Simulation summary

PET-OMat-S (machine-learned potential) run on TiAg2Al [P4/mmm] finished: lowest optical phonon at the zone centre (negative if imaginary) = 82.30 cm⁻¹
vdW-DF2 run on Pb3CdSSe3 [P4mm] finished: lowest optical phonon at the zone centre (negative if imaginary) = -46.35 cm⁻¹
PET-OMat-S (machine-learned potential) run on MoGa2SbO8 [Cmmm] (remark: not the ground state) finished: lowest optical phonon at the zone centre (negative if imaginary) = 108.6 cm⁻¹
MACE-MPA-0 (machine-learned potential) run on Ru2PtPdNi4 [Pmm2] finished: lowest optical phonon at the zone centre (negative if imaginary) = 94.76 cm⁻¹
HSE12 run on MgSc2Fe [P4/mmm], (001) plane strained biaxially by -1% finished: lowest optical phonon at the zone centre (negative if imaginary) = 173.6 cm⁻¹
SevenNet-l3i5+D3(BJ) (machine-learned potential) run on KGdSeS [P2/m] finished: lowest optical phonon at the zone centre (negative if imaginary) = 58.86 cm⁻¹
DFT (PBEsol) run on LaOsSbO6 [P312] finished: lowest optical phonon at the zone centre (negative if imaginary) = 111.6 cm⁻¹
hybrid DFT (HSE06) run on Pd2CuSn [P4/mmm], under 2 GPa finished: lowest optical phonon at the zone centre (negative if imaginary) = 105.7 cm⁻¹
PET-MAD-S 1.6 (machine-learned potential) run on InGa4AlN6 [Pmm2] finished: lowest optical phonon at the zone centre (negative if imaginary) = 93.67 cm⁻¹
SevenNet-0 (machine-learned potential) run on Mn3Cu2IrSi6 [C2/m] finished: lowest optical phonon at the zone centre (negative if imaginary) = 43.35 cm⁻¹
DFT (PBEsol) run on CdTiWO6 [P-31c] finished: lowest optical phonon at the zone centre (negative if imaginary) = -82.41 cm⁻¹
MACE-MPA-0 (machine-learned potential) run on Ni2Co3Cu3Al2 [Pm] finished: lowest optical phonon at the zone centre (negative if imaginary) = 79.34 cm⁻¹
PET-OMat-S (machine-learned potential) run on Pt3CuGe6 [R-3m] finished: lowest optical phonon at the zone centre (negative if imaginary) = 29.86 cm⁻¹
HSE12 run on TiTaNiSi5 [P4/mmm] finished: lowest optical phonon at the zone centre (negative if imaginary) = -174.0 cm⁻¹
PET-OMat-S (machine-learned potential) run on MgCePd2P2 [P-3m1] finished: lowest optical phonon at the zone centre (negative if imaginary) = 85.19 cm⁻¹
PET-OMat-S (machine-learned potential) run on ErFeGa5 [P4/mmm] finished: lowest optical phonon at the zone centre (negative if imaginary) = 82.17 cm⁻¹
DFT (PBEsol) run on MgHgS2 [Pmc21] finished: lowest optical phonon at the zone centre (negative if imaginary) = 24.72 cm⁻¹
rVV10 run on C11H12FIN4O3 [P1], under 0.5 GPa finished: lowest optical phonon at the zone centre (negative if imaginary) = 46.98 cm⁻¹
PET-OMAD-S (machine-learned potential) run on LiAg3C4N4S4 [P1] finished: lowest optical phonon at the zone centre (negative if imaginary) = 28.58 cm⁻¹
PET-OMat-S (machine-learned potential) run on AgCuAu3Sn3 [P3m1] finished: lowest optical phonon at the zone centre (negative if imaginary) = 41.06 cm⁻¹
PET-OMat-S (machine-learned potential) run on Pt2CuSi [Fmmm] finished: lowest optical phonon at the zone centre (negative if imaginary) = 17.32 cm⁻¹
DFT (PBEsol) run on La2Hf2O7 [P21] finished: lowest optical phonon at the zone centre (negative if imaginary) = 40.24 cm⁻¹, mean electronic relative permittivity = 4.727, long-wavelength refractive index (mean over directions) = 2.174
DFT (PBEsol) run on AuCdAlTe3 [Cm] finished: lowest optical phonon at the zone centre (negative if imaginary) = 22.90 cm⁻¹
SevenNet-0+D3(BJ) (machine-learned potential) run on Zn2CdTe3 [Cmc21] finished: lowest optical phonon at the zone centre (negative if imaginary) = 33.23 cm⁻¹